{"compound": "LaAuSe", "space_group": "P4/nmm", "method": "HSE", "calculated band gap [eV]": 0.39}
{"compound": "orthorhombic SnGe2C4Si", "space_group": "Aem2, orthorhombic", "method": "HSE", "energy relative to the I-4 order [meV/atom]": 5.743}
{"compound": "hexagonal HfNiGa", "space_group": "P-62m, hexagonal", "system": "(0001)-plane biaxial strain: +3%", "method": "r²SCAN", "density of states within about 0.2 eV of the Fermi level [states/eV per atom]": 0.415, "energy relative to the unstrained cell [meV/atom]": 19.83, "mean in-plane stress, positive in tension [GPa]": 6.623}
{"compound": "orthorhombic Mg2TiSiN4", "space_group": "Pmn21, orthorhombic", "system": "(001)-plane biaxial strain: +1%", "method": "HSE", "longest distance from Mg to its first shell of neighbours [Å]": 2.130, "strain normal to the (001) plane [%]": -1.042}
{"compound": "cubic Ti6GeSb", "space_group": "Pm-3, cubic", "method": "optB88-vdW", "remark": "doubtful: it includes the strain energy of another functional's geometry", "energy of formation [eV/atom]": -0.33}
{"compound": "HfTi2Se6", "space_group": "C2/m", "method": "HSE06+D3(BJ)", "remark": "doubtful", "calculated band gap [eV]": 0.25}
{"compound": "La2SiO5", "space_group": "C2/c", "system": "+3% biaxial strain in the (001) plane", "method": "r2SCAN+SOC", "remark": "doubtful", "hole mass (harmonic mean over directions) [m_e]": 2.423}
{"compound": "rhombohedral AgZnIn2", "space_group": "R-3m, rhombohedral", "system": "(0001)-plane biaxial strain: +1.2%", "method": "PET-OMAD-S (machine-learned potential)", "energy relative to the unstrained cell [meV/atom]": 1.280, "mean in-plane stress, positive in tension [GPa]": 0.842}